Simulation summary

Compound & Symmetry & Case & Method & Remark & Result \\
\hline
hexagonal Ti3Nb2Ge3 & P6_3/mcm & Vac_{Ge}^{×} defect, 32-atom host supercell & r²SCAN & - & mean outward NN displacement Δr around the defect -0.025 Å; maximum atomic displacement in the host lattice 0.102 Å \\
tetragonal Mg2Rh5NiB2 & P4/mbm & Vac_{Ni}^{×} defect, 40-atom host supercell & r²SCAN & - & mean outward NN displacement Δr around the defect -0.053 Å; maximum atomic displacement in the host lattice 0.116 Å \\
monoclinic MgMn2Cl6 & C2/m & Vac_{Cl}^{×} defect (next to 3 Mn), 36-atom host supercell & r2SCAN+rVV10 & not the ground state & mean outward NN displacement Δr around the defect -0.098 Å; maximum atomic displacement in the host lattice 0.153 Å \\
monoclinic Sn6Ge9Si & Cm & Vac_{Sn}^{×} defect (site 6 of 6), 32-atom host supercell & r²SCAN & doubtful: a label or description may not fit the structure that was computed & mean outward NN displacement Δr around the defect -0.733 Å \\
TaCu3Zn2 & P4/mmm & neutral Zn vacancy, 24-atom cell & r²SCAN & - & mean outward NN displacement Δr around the defect -0.052 Å; maximum atomic displacement in the host lattice 0.096 Å \\
monoclinic VTaO4 & C2/m & Va_{O}^{×} defect (site 2 of 4), 36-atom host supercell & r²SCAN & - & mean outward NN displacement Δr around the defect 0.408 Å; maximum atomic displacement in the host lattice 0.487 Å \\
tetragonal Sr2Ag4ZnAl3 & P-4m2 & Vac_{Sr}^{×} defect, 40-atom host supercell & r²SCAN & - & mean outward NN displacement Δr around the defect -0.044 Å; maximum atomic displacement in the host lattice 0.212 Å \\
tetragonal Si5C3 & I-42m & C_{Si}^{×} defect (4-fold site), 32-atom host supercell & r²SCAN & - & mean outward NN displacement Δr around the defect -0.234 Å; maximum atomic displacement in the host lattice 0.236 Å \\
trigonal Y2ZrZn3 & P-3m1 & Vac_{Y}^{×} defect, 36-atom host supercell & r²SCAN & doubtful: the result may have an error that comes from the set-up or the analysis & mean outward NN displacement Δr around the defect -0.259 Å \\
SrTcO3 & Imma & neutral O vacancy (6-fold site), 30-atom cell & r²SCAN & - & mean outward NN displacement Δr around the defect -0.328 Å; maximum atomic displacement in the host lattice 0.331 Å \\
MgVRuCo & F-43m & neutral Ru-on-Mg antisite, 32-atom cell & r²SCAN & - & mean outward NN displacement Δr around the defect -0.029 Å; maximum atomic displacement in the host lattice 0.041 Å \\
CdHg4As2I4 & P21 & neutral Hg-on-Cd antisite, 44-atom cell & r²SCAN & - & mean outward NN displacement Δr around the defect 0.021 Å; maximum atomic displacement in the host lattice 0.040 Å \\